r²SCAN on HSE06 geometries gives the oxygen–magnesium complex (Oᵢ–Mg_{Zn}) in indium gallium zinc oxide (InGaZnO₄) (space group P2/m) (Ga and Zn ordered in rows, charge +1, spin 1/2, about Cs symmetry, nucleus: O with 1 O at 1.33 Å, 1 Mg at 2.12 Å and 1 In at 2.23 Å, part of the defect and with the most spin, mean of 2 alike) (remark: in a test radical the isotropic part was over 25% off the all-electron value) an isotropic ¹⁷O hyperfine coupling a of -59.1 MHz and an axial ¹⁷O hyperfine coupling b (A∥ = a + 2b) of -77.3 MHz.
harmonic transition-state theory on r²SCAN+rVV10//rev-vdW-DF2 predicts that the decomposition of surface-bound CHC to surface-bound C2 and H on Ru(0001) with 11.8 coadsorbed F atoms per nm² (simulation cell of 1.02 nm² in the surface plane) (remark: the same calculation in rev-vdW-DF2 missed its lab check on clean surfaces' barriers; the layer rearranges into a higher form than its reference, and a lower one may exist) has a log10 of the forward rate constant in s⁻¹ (200 °C) of -5.6, a log10 of the forward rate constant in s⁻¹ (300 °C) of -2.3, a log10 of the forward rate constant in s⁻¹ (400 °C) of 0.0 and a log10 of the backward rate constant in s⁻¹ (300 °C, per site at unit coverages) of 9.8.
a mean-field microkinetic model on r²SCAN+rVV10//rev-vdW-DF2 (worse than guessing on published processes) gives thermal atomic layer deposition of Mo on Mo(110) from MoO₂Br₂ and CH₃OH, with MoO₂Br₂ dosed first (doses: 10 Pa for 2 s then 100 Pa for 10 s, with 5 s purges) (remark: this model missed its lab check; saturation is unsure, as dense layers rebuild the surface; no growth of Mo; that may be false, as this functional puts deposition too far uphill) a net Mo growth per cycle (200 °C) of 0.00 atoms/nm² and a net Mo growth per cycle (300 °C) of 0.00 atoms/nm².
r²SCAN ΔSCF on r²SCAN+rVV10 geometries predicts that a surface O atom (bonded to Si, and to La of the adsorbate; level with the adsorbate-free surface's top heavy atom) beside the adsorbed product of the step La-O-H* + HfCl4 → La-O-HfCl3* + HCl (earlier: LaCp3 binds at O-H and loses Cp as CpH, then H2O replaces the grafted group's Cp with OH, releasing CpH (twice)) on (101)-oriented α-cristobalite SiO₂ with a single-silanol surface concentration of 4.9 × 10¹⁴ cm⁻² (adsorption density 0.61 nm⁻²) (remark: its lab check passed, but had no case like this; the product may have lower forms) has a core-level O 1s binding energy (from the vacuum level of the adsorbate-free surface, calibrated to one measured line) of 535.90 eV, a core-level O 1s binding-energy shift (relative to the substrate's own line) of -2.08 eV, an initial-state part of the O 1s shift (relative to the substrate's own line) of -1.46 eV and a final-state (screening) part of the O 1s shift (relative to the substrate's own line) of -0.62 eV.